Calculations on the gas-phase reaction In(OiPr) → InH + Me2CO with CCSD(T)//PBE0-D3(BJ) (remark: not checked against measurements) yield a 298 K reaction enthalpy of 152.8 kJ mol⁻¹.

Calculations on the gas-phase silylation Ti(CH3)Cl3 + SiH4 → Ti(SiH3)Cl3 + CH4 with r²SCAN-D4//ωB97X-D3(BJ) (remark: not checked against measurements) yield a ΔHr(T = 298 K) of 4.0 kJ mol⁻¹.

With r²SCAN-D4//PBE0-D3(BJ), we obtain for the gas-phase reaction TeMe2 + NH3 → TeMe(NH2) + CH4 (remark: not checked against measurements) a 298 K reaction enthalpy of 8.1 kJ mol⁻¹.

Calculations on the gas-phase reaction InMe2(OiPr) + NH3 → InMe2(NH2) + iPrOH with r²SCAN-D4//PBE0-D3(BJ) (remark: not checked against measurements) yield a 298 K reaction enthalpy of 31.2 kJ mol⁻¹.